Computed values

PBEsol run on Zr2SiGe [Pmn21], (010) surface, 14.0 Å film finished: theoretical Eg = 0.00 eV
LDA run on NiPdGe₂(010) surface [No. 26], film 11.9 angstroms in thickness finished: theoretical Eg = 0.00 eV
PBE run on wurtzite ZnS [P63mc], (10-10) surface, 9.7 Å film finished: theoretical Eg = 2.47 eV [measured: bulk ZnS (2H, P63mc): band gap = 3.91 eV (2 K, gap at Gamma)]
PBE run on anatase-type ZrO2 [I41/amd], (110) surface, 5.6 Å film finished: theoretical Eg = 3.82 eV [measured: bulk ZrO2 (monoclinic, P21/c): band gap = 5.83 eV (direct)]
PBEsol run on WCs₂Cl₆, film, in (110) orientation,, thickness t ≈ 7 Å finished: theoretical Eg = 0.00 eV
PBEsol run on Y6I5Cl, sheet finished: theoretical Eg = 0.00 eV
PBEsol run on AlSc₂N₃(101̄0) surface [No. 164], film 5.4 angstroms in thickness finished: theoretical Eg = 1.79 eV
r2SCAN+D3(BJ) run on PdHf₂, film, in (100) orientation,, approximately 8 Å thick, with Hg on the outermost Pd sites finished: theoretical Eg = 0.00 eV
PBE0@PBE run on ZnCd₂MgSe₄ [No. 82] finished: theoretical Eg = 2.82 eV
PBE run on ZnCd₄Te₅(100) surface [No. 44], film 6.9 angstroms in thickness finished: theoretical Eg = 1.51 eV [measured: Cd0.8Zn0.2Te (alloy, F-43m): optical gap = 1.57 eV (300 K, transmission cut-on energy, optical transmission)]
vdW-DF2 run on cuprite Cu₂O(111) surface, film 4.9 angstroms in thickness finished: theoretical Eg = 0.72 eV [measured: bulk Cu2O (cubic, Pn-3m): band gap = 2.17 eV (298 K)]
r2SCAN+D3(BJ) run on AlInCdS₄ [No. 160], atomically thin sheet, 1 monolayer finished: theoretical Eg = 1.57 eV [measured: bulk AlInCdS4 (hexagonal): band gap = 3.2 eV]